Q: What does r²SCAN+rVV10 give for a t-HfO2 (001) slab in vacuum (P42/nmc, 6 cation layers) (indexed on a 3.6 × 3.6 × 5.2 Å cell, 1×2 cell, bare) (remark: not checked against measurements; it may have no barrier to the lower form; only metastable)?
A: The effective coordination number (ECN) in cation layer 1 from the surface, top and bottom averaged is 4.6, the effective coordination number (ECN) in cation layer 2 from the surface, top and bottom averaged is 5.8 and the effective coordination number (ECN) in cation layer 3 from the surface, top and bottom averaged is 6.3.

Q: What does r²SCAN+rVV10 give for a Pca2_1 Hf0.5Zr0.5O2 (011) slab in vacuum (8 cation layers) (polar axis c, Hf and Zr in alternate planes, with 1 HF taken up on each face per 37 Å² cell) (remark: not checked against measurements; it may have no barrier to the lower form; only metastable)?
A: The effective CN in cation plane 1, counted from the surface toward which the polarization points is 5.7, the effective CN in cation plane 2, counted from the surface toward which the polarization points is 6.9, the effective CN in cation plane 3, counted from the surface toward which the polarization points is 6.3, the effective CN in cation plane 4, counted from the surface toward which the polarization points is 6.5, the effective CN in cation plane 5, counted from the surface toward which the polarization points is 6.3 and the effective CN in cation plane 6, counted from the surface toward which the polarization points is 6.6.

Task: estimate the r²SCAN+rVV10 result for a Pca2_1 ZrO2 (111) slab in vacuum (5 cation layers) (polar axis c, with 1 × (Cl⁻ added on the positive face and H⁺ added on the negative face) per 46 Å² cell) (remark: not checked against measurements).
Answer: effective CN in cation plane 1, counted from the surface toward which the polarization points 6.0, effective CN in cation plane 2, counted from the surface toward which the polarization points 6.7, effective CN in cation plane 3, counted from the surface toward which the polarization points 6.8, effective CN in cation plane 4, counted from the surface toward which the polarization points 6.7 and effective CN in cation plane 5, counted from the surface toward which the polarization points 5.8

Task: estimate the r²SCAN+rVV10 result for a free-standing (110) film of 6 cation layers cut from rutile (P42/mnm) TiO2 (bare) (remark: not checked against measurements).
Answer: effective coordination number (ECN) in cation layer 1 from the surface, top and bottom averaged 5.0, effective coordination number (ECN) in cation layer 2 from the surface, top and bottom averaged 5.6 and effective coordination number (ECN) in cation layer 3 from the surface, top and bottom averaged 5.7

Q: What does r²SCAN+rVV10 give for a free-standing (110) film of 10 cation layers cut from rock salt (Fm-3m) MgO (2×2 cell, with 2 HF taken up on each face per 50 Å² cell) (remark: not checked against measurements)?
A: The effective coordination number (ECN) in cation layer 1 from the surface, top and bottom averaged is 4.5, the effective coordination number (ECN) in cation layer 2 from the surface, top and bottom averaged is 5.9, the effective coordination number (ECN) in cation layer 3 from the surface, top and bottom averaged is 6.0, the effective coordination number (ECN) in cation layer 4 from the surface, top and bottom averaged is 6.0 and the effective coordination number (ECN) in cation layer 5 from the surface, top and bottom averaged is 6.0.